Simulation summary

rev-vdW-DF2 gives CN adsorbed on Ni-terminated δ-Ni$_{2}$Si(100) (axes b < a < c) (1.05 nm² surface supercell) a work function Φ at 1.0 nm⁻² of 5.44 eV, a q$_{Bader}$ per adsorbate (average, 1.0 nm⁻²) of -0.62 e, a work function Φ at 1.9 nm⁻² of 5.90 eV, a q$_{Bader}$ per adsorbate (average, 1.9 nm⁻²) of -0.60 e, a work function Φ at 2.9 nm⁻² of 6.12 eV and a q$_{Bader}$ per adsorbate (average, 2.9 nm⁻²) of -0.58 e. r2SCAN meta-GGA predicts that a freestanding (10-10) thin film (t = 0.7 nm) of ruthenium metal (space group P6$_{3}$/mmc) (6 atomic layers thick, both surfaces Ru-terminated and cut 0.78 Å above the subsurface layer, top surface covered by an ordered N overlayer of 8.7 atoms nm⁻²) (remark: this method missed its lab check on elements' work functions; magnetic here, unlike the bulk, perhaps spuriously) has a (Φ$_{top}$ + Φ$_{bottom}$)/2 of 5.21 eV. r2SCAN+rVV10 predicts that a pseudomorphic Mg overlayer on V(100) (3 ML coverage) (remark: the slab's magnetism may be an artefact) has a workfunction of 3.85 eV, a shortest distance between the first layer and substrate V atoms of 2.94 angstrom and a magnitude of the topmost atomic layer's Hirshfeld magnetic moment per atom (spin only) of 0.00 μB. r2SCAN+rVV10 predicts that an inhibitor layer of butylphosphonic acid (bound by BuPO3H2 → PC4H10O3* + ½ H2) on bare Co(0001) (1.47 nm² cell, 0.7 molecules per nm²) has a work function (WF) of 4.26 eV. rev-vdW-DF2 gives an overlayer of I atoms on hexagonal MoSi$_{2}$(10-11) (Si termination) (1.07 nm² surface supercell) (remark: the surface itself rearranges) a work function Φ at 7.5 nm⁻² of 5.00 eV, a q$_{Bader}$ per adsorbate (average, 7.5 nm⁻²) of -0.34 e, a work function Φ at 8.4 nm⁻² of 4.95 eV and a q$_{Bader}$ per adsorbate (average, 8.4 nm⁻²) of -0.34 e. rev-vdW-DF2 predicts that an adlayer of OH on Si-terminated PtSi(011) (axes b < a < c) (1.58 nm² cell) (remark: the surface itself rearranges; lies above a mixture of thinner and denser layers in rev-vdW-DF2) has a work function Φ at 7.6 nm⁻² of 4.66 eV, a q$_{Bader}$ per adsorbate (average, 7.6 nm⁻²) of -0.79 e, a work function Φ at 10.1 nm⁻² of 4.88 eV and a q$_{Bader}$ per adsorbate (average, 10.1 nm⁻²) of -0.79 e. RPBE on rescaled r2SCAN geometries predicts that a free-standing 1.58 nm diameter [111] nanowire of Al (space group Fm-3m) (85 atoms per repeat) (remark: this method missed its lab check on elements' work functions) has a WF of 3.94 eV. rev-vdW-DF2//r2SCAN+rVV10 gives F/Cu(111) with 18.2 F atoms nm⁻² adsorbed on the originally clean surface (surface unit cell of 0.66 nm²) (remark: a rebuilt layer, which a real surface needn't reach; r2SCAN+rVV10 missed its lab check on level shifts) a surface work function of 6.86 eV and a work function change upon surface modification of 1.80 eV.